RPBE ΔSCF on r2SCAN+rVV10 geometries gives a surface Rh atom (bonded to H and 9 Rh, and to Si of the adsorbate; 0.2 Å above the adsorbate-free surface's top heavy atom) beside reacted SiH(NMe2)3 (split into C6H18N3Si (on Rh) and H (on Rh)) on pristine rhodium (111) substrate (adsorption density 1.01 nm⁻²) (remark: its lab check passed, but had no case like this; other products may be lower) a Rh 3d5/2 binding energy (referenced to the Fermi level, calibrated to one measured line) of 307.09 eV and a Rh 3d5/2 BE shift from the substrate signal of -0.13 eV.